crystal & system & theory & energy of the S = 0 state relative to the broken-symmetry S = 0 state [kJ/mol] & energy of the S = 1 state relative to the broken-symmetry S = 0 state [kJ/mol] & energy of the S = 2 state relative to the broken-symmetry S = 0 state [kJ/mol] & energy of the S = 3 state relative to the broken-symmetry S = 0 state [kJ/mol] & energy of the S = 4 state relative to the broken-symmetry S = 0 state [kJ/mol] & energy of the S = 5 state relative to the broken-symmetry S = 0 state [kJ/mol] \\
\hline
gaseous Fe2(StBu)2(NO)4 & from the crystal with space group C2/m, 1 formula unit per primitive cell & r²SCAN on an unrelaxed geometry taken from a crystal & 15 & 74 & 237 & 400 & 563 & 731 \\